(111)-oriented PtAg$_3$ surface (Pm$\bar{3}$m, cubic), film thickness 4.6 Å; DFT (r2SCAN) (remark: doubtful); near-Fermi-level density of states (DOS, window half-width ≈ 0.2 eV): 0.394 states/eV per atom
Al$_2$TaTi (Pmmm, orthorhombic), Hf substituting for Ta ($\mathrm{Hf_{Ta}}$), on 1 of 8 sublattice sites; DFT-PBE; near-Fermi-level density of states (DOS, window half-width ≈ 0.4 eV): 0.648 states/eV per atom
magnesium phosphide (Mg$_3$P$_2$) (P$\bar{3}$m1, trigonal), (11$\bar{2}$0)-oriented surface, film thickness 10.3 Å; DFT-PBEsol; electron affinity χ: 3.59 eV
rubidium hexafluoroarsenate (RbAsF$_6$) (R$\bar{3}$, rhombohedral), (11$\bar{2}$0)-oriented surface, film thickness 11.7 Å; RPBE; theoretical energy gap: 5.08 eV